Simulation summary

- Ag(111)/MgF$_{2}$(100) interface: r²SCAN+rVV10 with HSE06 band edges electron Schottky barrier 2.51 eV
- orthorhombic Co$_{2}$Si(001)/orthorhombic K$_{2}$S$_{3}$(010), coincidence cell 3: r²SCAN+rVV10 with HSE06 band edges (remark: this method failed a lab check: a barrier's change between two metals on one substrate) electron Schottky barrier 0.804 eV, hole Schottky barrier 1.56 eV
- single-layer ZrSe$_{2}$ contacted by V(110): r²SCAN+rVV10 with HSE06 band edges (remark: the sheet didn't stay whole; this method failed a lab check: a barrier's change between two contacts, against spectra) electron Schottky barrier 0.339 eV, hole Schottky barrier 0.703 eV
- tetragonal TiAl(001)/cubic BaSe(100), coincidence cell 2: r²SCAN+rVV10 with HSE06 band edges (remark: this method failed a lab check: a barrier's change between two metals on one substrate) electron Schottky barrier 0.00849 eV, hole Schottky barrier 2.66 eV